Computed values

DFT-r2SCAN predicts that Hf4CuGe4 in C2/m has a total DOS at the Fermi energy calculated with SOC of 0.37 per eV per atom.

DFT-r2SCAN gives Ti3Ta2Nb3 in Immm, no. 71 a total DOS at the Fermi energy calculated with SOC of 1.40 per eV per atom and a spin-orbit-corrected cohesive energy E_coh of 5.93 eV/atom.